Fe3Mn2Ni in P4/mmm
functional: GGA-PBEsol
formation energy from the elements: 0.12 eV per atom

BiRuO3 in #161
functional: r2SCAN meta-GGA
remark: doubtful: it includes the strain energy of another functional's geometry
formation energy from the elements: -1.08 eV per atom

AlInAs2 in #156
functional: PET-OMAD-S (machine-learned potential)
formation energy from the elements: -0.12 eV per atom

YAgSeTe in R3m
functional: RPBE
remark: doubtful: it includes the strain energy of another functional's geometry
formation energy from the elements: -1.00 eV per atom

Ni6ZnAlC2 in P4/mmm
functional: GGA-PBE
formation energy from the elements: -0.16 eV per atom

Bi2InSbS6 in #160
functional: r2SCAN+rVV10
remark: doubtful: it includes the strain energy of another functional's geometry
formation energy from the elements: -0.50 eV per atom

InB3N4 in #12
functional: PET-OMAD-S (machine-learned potential)
remark: doubtful: it includes the strain energy of another functional's geometry
formation energy from the elements: -0.49 eV per atom

Sn2InNbO6 in #38
functional: AM05
remark: doubtful: it includes the strain energy of another functional's geometry
formation energy from the elements: -1.84 eV per atom

Sn3GeSe4 in #8
functional: r2SCAN meta-GGA
remark: doubtful: it includes the strain energy of another functional's geometry
formation energy from the elements: -0.20 eV per atom

YGaN2 in #166
functional: optB88-vdW
formation energy from the elements: -1.16 eV per atom

CuBr (cuprous bromide) in #186
functional: MS2
formation energy from the elements: -0.16 eV per atom
lab value: CuBr (F-43m): formation enthalpy -105 kJ/mol (single crystal, 298.15 K)

Cd3Se2Te in #156, P3m1 site ordering, fraction of unlike pairs = 17%
functional: GGA-PBEsol
formation energy from the elements: -0.48 eV per atom

Ga2SbAs in #156
functional: GGA-PBEsol
formation energy from the elements: -0.17 eV per atom

MgGeO2 in Cmc21
functional: vdW-DF-cx
formation energy from the elements: -1.96 eV per atom

In2Ga4AlAs7 in Imm2
functional: PET-OMat-S+D3(BJ) (machine-learned potential)
formation energy from the elements: -0.26 eV per atom

LiInO2 in R-3m
functional: PBE+D3
remark: doubtful: it includes the strain energy of another functional's geometry
formation energy from the elements: -1.77 eV per atom